Computed values

Q: What does r2SCAN+rVV10 give for the reaction O-H* + Mo(MeCp)(CO)2(NO) → O-Mo(CO)2(NO)* + MeCpH (Mo(MeCp)(CO)2(NO) = dicarbonyl(methylcyclopentadienyl)(nitrosyl)molybdenum) at a full inhibitor layer of (dimethylamino)trimethylsilane (bound by SiMe3(NMe2) + H* → SiC3H9* + C2H7N; 2.7 per nm²), less one molecule per cell, on amorphous Al2O3 with 7.2 OH per nm² (1.11 nm² cell) (remark: an unconfirmed saddle; one patch of a glass that a learned potential made; the slab has a lower form)?
A: The Bader charge of the reacting O atom at the transition state is -1.38 e, the Bader charge of the reacting H atom at the transition state is 0.34 e, the Bader charge of the reacting Mo atom at the transition state is 1.69 e and the Bader charge of the reacting C atom at the transition state is -0.16 e.

Q: What does r2SCAN+rVV10 give for the reaction C4H12NSi* + H2 → C4H13NSi + H* at a full inhibitor layer of bis(dimethylamino)dimethylsilane (bound by SiMe2(NMe2)2 + H* → SiC4H12N* + C2H7N; 0.7 per nm²) on methylated a-SiO₂ representing SiOCH, with surface densities of 2.8 nm⁻² for Si-CH₃ and 1.4 nm⁻² for OH (1.45 nm² cell) (remark: one patch of a glass that a learned potential made; the slab may have a lower form)?
A: The Bader charge of the reacting O atom at the transition state is -1.55 e and the Bader charge of the reacting Si atom at the transition state is 2.99 e.

Task: estimate the r2SCAN+rVV10 result for the reaction RuO4 → RuO3* + O* at a full inhibitor layer of ethanol (bound by EtOH → C2H5O* + ½ H2; 5.7 per nm²), less one molecule per cell, on clean ruthenium (0001) surface (1.57 nm² cell) (remark: an unconfirmed saddle; other bonds change too; the inhibitors move aside, over an unknown barrier).
Answer: Bader charge of the reacting O atom at the transition state -0.94 e

Task: estimate the r2SCAN+rVV10 result for the reaction [C2H3O2]* + TiCl4 → Cl* + [C2H3O2]TiCl3* at a full inhibitor layer of acetic acid (bound by AcOH + OH* → C2H3O2* + H2O; 4.1 per nm²), less one molecule per cell, on a-TiO₂ slab with 4.1 surface OH per nm² (1.46 nm² cell) (remark: one patch of a glass that a learned potential made).
Answer: Bader charge of the reacting O atom at the transition state -1.26 e and Bader charge of the reacting Cl atom at the transition state -0.61 e

Task: estimate the r2SCAN+rVV10 result for the reaction [C5H13O2Si]* + Ru(tmm)(CO)3 → [C5H13O2Si]Ru(tmm)(CO)2* + CO (Ru(tmm)(CO)3 = tricarbonyl(trimethylenemethane)ruthenium) at a full inhibitor layer of trimethoxy(propyl)silane (bound by Si(nPr)(OMe)3 + H* → SiC5H13O2* + CH4O; 2.0 per nm²), less one molecule per cell, on a-WO₃ surface (4.1 OH nm⁻²) representing the native oxide of tungsten (1.46 nm² cell) (remark: an unconfirmed saddle; one patch of a glass that a learned potential made).
Answer: Bader charge of the reacting O atom at the transition state -1.41 e, Bader charge of the reacting Ru atom at the transition state 0.89 e and Bader charge of the reacting C atom at the transition state 1.15 e

Q: What does r2SCAN+rVV10 give for the reaction SiMe3(NMe2) → SiMe3* + NMe2* (SiMe3(NMe2) = (dimethylamino)trimethylsilane) on bare amorphous HfO2 (1.19 nm² cell) (remark: one patch of a glass that a learned potential made)?
A: The Bader charge of the reacting O atom at the transition state is -1.50 e, the Bader charge of the reacting Hf atom at the transition state is 2.68 e, the Bader charge of the reacting Si atom at the transition state is 2.94 e and the Bader charge of the reacting N atom at the transition state is -1.26 e.

Task: estimate the r2SCAN+rVV10 result for the reaction O-H* + HfCl4 → O-HfCl3* + HCl at a full inhibitor layer of (dimethylamino)trimethylsilane (bound by SiMe3(NMe2) + H* → SiC3H9* + C2H7N; 3.9 per nm²), less one molecule per cell, on a-Ta₂O₅ slab with 4.7 surface OH per nm² (1.27 nm² cell) (remark: one patch of a glass that a learned potential made; the slab has a lower form).
Answer: Bader charge of the reacting O atom at the transition state -1.27 e, Bader charge of the reacting H atom at the transition state 0.41 e, Bader charge of the reacting Hf atom at the transition state 2.48 e and Bader charge of the reacting Cl atom at the transition state -0.40 e

Task: estimate the r2SCAN+rVV10 result for the reaction [C2H5O]* + Mo(PhEt)2 → [C2H5O]Mo(PhEt)* + PhEt (Mo(PhEt)2 = bis(ethylbenzene)molybdenum) at a full inhibitor layer of ethanol (bound by EtOH → C2H5O* + ½ H2; 6.7 per nm²), less one molecule per cell, on clean TiN(100) surface (1.78 nm² cell) (remark: an unconfirmed saddle).
Answer: Bader charge of the reacting O atom at the transition state -1.19 e and Bader charge of the reacting Mo atom at the transition state 1.01 e

Q: What does r2SCAN+rVV10 give for the reaction Ru(tmm)(CO)3 → Ru(tmm)(CO)2* + CO (Ru(tmm)(CO)3 = tricarbonyl(trimethylenemethane)ruthenium) at a full inhibitor layer of 3-hexyne (bound by hexyne + H* → C6H11*; 2.7 per nm²) on OH-terminated a-MoO₃ (4.1 OH/nm²) as a model for molybdenum native oxide (1.46 nm² cell) (remark: an unconfirmed saddle; one patch of a glass that a learned potential made)?
A: The Bader charge of the reacting O atom at the transition state is -0.88 e, the Bader charge of the reacting Ru atom at the transition state is 0.92 e and the Bader charge of the reacting C atom at the transition state is 1.16 e.

Q: What does r2SCAN+rVV10 give for the reaction [C4H10O3Si]H* + HfCp(NMe2)3 → [C4H10O3Si]Hf(C5H5)(NMe2)2* + HNMe2 (HfCp(NMe2)3 = (cyclopentadienyl)tris(dimethylamido)hafnium) at a full inhibitor layer of butyltrihydroxysilane (bound by Si(nBu)(OH)3 + NH2* → SiC4H11O3* + NH3; 3.4 per nm²), less one molecule per cell, on amorphous Si₃N₄ with 4.3×10¹⁴ cm⁻² NH₂ and 4.3×10¹⁴ cm⁻² NH (1.16 nm² cell) (remark: one patch of a glass that a learned potential made; the reference layer relaxed to a lower form; the slab has a lower form)?
A: The Bader charge of the reacting O atom at the transition state is -1.52 e, the Bader charge of the reacting H atom at the transition state is 0.58 e, the Bader charge of the reacting Hf atom at the transition state is 2.35 e and the Bader charge of the reacting N atom at the transition state is -1.25 e.

Task: estimate the r2SCAN+rVV10 result for the etch step *ZrF5 + *O + HF(g) + HF(g) → *ZrF5-F + *O-H + HF(g) (HF splitting its H-F bond over ZrF5 and O, with a second HF as the proton's relay) on fluorinated monoclinic ZrO2(-111), with 18.0 F per nm² (1.33 nm² cell) (remark: other bonds change too; the saddle covers only a later part of the step; the surface is metastable, as it has a lower form; charges from the smooth valence density).
Answer: Bader charge of the reacting O atom at the transition state -1.31 e and Bader charge of the reacting Zr atom at the transition state 2.80 e